Computed values

CoSi2 (Fm-3m), fluorite-type structure, under a constant hydrostatic tension of 2 GPa, in tension along [100], other stresses relaxed, stress and strain counted from the hydrostatic state by r2SCAN meta-GGA (remark: run without spin, though a magnetic state lies lower at the highest stress; past the first instability in r2SCAN) => transverse strain (along [010], at 60% tensile strain) -9.9 %, transverse strain (along [010], at 62.5% tensile strain) -10.0 %, transverse strain (along [010], at 65% tensile strain) -10.1 %
Si (Fd-3m), ordered alloy with Ge on 1 of 2 Si sites, F-43m SiGe cell, zero net charge, [111] tensile loading, transverse and shear stresses relaxed by r2SCAN meta-GGA => transverse strain (perpendicular to the load and to [1-10], at 1% tensile strain) -0.1 %, transverse strain (perpendicular to the load and to [1-10], at 2.5% tensile strain) -0.3 %, transverse strain (perpendicular to the load and to [1-10], at 5% tensile strain) -0.6 %, transverse strain (perpendicular to the load and to [1-10], at 7.5% tensile strain) -0.8 %, transverse strain (perpendicular to the load and to [1-10], at 10% tensile strain) -1.0 %, transverse strain (perpendicular to the load and to [1-10], at 12.5% tensile strain) -1.1 %